Calculated properties

We ran HSE06 on the (001) facet of lithium dysprosium tetraphosphate (space group #15) (top layer a half layer of O, then O, a half layer of O and P, from the bulk band edges) (remark: 4f levels left out) and found that its electron affinity is 2.92 eV. We ran r²SCAN on the (10-10) facet of Y3CuSnS7 (space group #173) (top layer a half layer of Cu, then S) and found that its filled surface states above valence top is 0.24 eV and its tensile surface stress averaged over directions is -0.2 N/m. We ran r2SCAN+rVV10 with HSE06 band edges on Y4GeTe4 (space group C2/m) and found that its p type limit above valence band is 0.22 eV and its n type limit below conduction band is -1.08 eV. We ran r2SCAN+rVV10 on the (10-11) surface of La3TiSb5 (space group P63/mcm) (ending in half a plane of TiSb2 over La) and found that its outer atoms move out from slab middle (Sb) is 0.07 Å and its outer atoms move out from slab middle (Ti) is -0.32 Å.